orthorhombic Hf0.5Zr0.5O2 between TiN(111) electrodes, Zr atom (bonded to 5 O at 2.10 to 2.29 Å; 2.5 Å into the orthorhombic Hf0.5Zr0.5O2 from the electrode's outer plane that the polarization points towards) in a stack by r²SCAN ΔSCF (remark: atoms' shifts narrowly missed their lab check; one small model of the interface; the stack's own moments are left out; a final state screened by an electron from the metal, up to 1 eV under the poorly screened one; the oxide's binding energies are probably too high) -> Zr 3d XPS binding energy difference (solid vs. Fermi level minus gas-phase ZrF4 vs. vacuum level) -10.83 eV
orthorhombic Hf0.5Zr0.5O2 between W(001) electrodes, Zr atom (bonded to 5 O at 1.90 to 2.10 Å; 3.5 Å into the orthorhombic Hf0.5Zr0.5O2 from the electrode's outer plane that the polarization points away from) in a stack by LAK ΔSCF on r²SCAN geometries (remark: atoms' shifts narrowly missed their lab check; one small model of the interface; a final state screened by an electron from the metal, up to 1 eV under the poorly screened one; the oxide's binding energies are probably too high) -> Zr 3d XPS binding energy difference (solid vs. Fermi level minus gas-phase ZrF4 vs. vacuum level) -9.30 eV
amorphous ZrO2 between TiN(001) electrodes with 5.2 more O per nm², Zr atom (bonded to 7 O at 2.02 to 2.43 Å; 3.3 Å into the amorphous ZrO2 from the electrode's outer plane) in a stack by LAK ΔSCF on r²SCAN geometries (remark: atoms' shifts narrowly missed their lab check; one small model of the interface; a final state screened by an electron from the metal, up to 1 eV under the poorly screened one; the oxide's binding energies are probably too high) -> Zr 3d XPS binding energy difference (solid vs. Fermi level minus gas-phase ZrF4 vs. vacuum level) -8.88 eV